r2SCAN meta-GGA predicts that Mn2FeRh [F-43m] has a density of 8.20 g/cm³, an energy above competing phases of 134 meV/atom, a cohesive energy of 4.29 eV/atom and a states at Fermi level of 0.47 per eV per atom. r2SCAN meta-GGA predicts that the (31-2) surface of Sc4HfN5 [C2/m] has a work function of 2.31 eV. r²SCAN+rVV10 gives a V_Te× center in BiPd2Te2 [P63/mmc] a change of the net moment by a vacancy of 0.00 μB. r2SCAN meta-GGA predicts that NiFeV4O12 [C2/m] has a volume of 11.1 Å³ per atom. r2SCAN meta-GGA predicts that a Na_i center in La2MgNbO6 [P21/c] has a binding energy of one added Na atom of -3.60 eV, a voltage for one added Na atom of -3.60 V, a volume that one added Na atom takes up of 16.3 Å³ and a change of the cell's net moment with one Na atom added of -1 μB. r²SCAN+rVV10 gives RbInSb [C2/m] a shear modulus of 15 GPa and a Young's modulus of 38 GPa. TASK predicts that ZrMoO5 [C2/c] has a calculated excess of the least direct gap over the band gap in TASK of 0.03 eV. RPBE gives Nb5Ru [Cmmm] (remark: −2.12 eV and −2.18 eV on other faces) an adsorption energy of N by RPBE of -1.60 eV.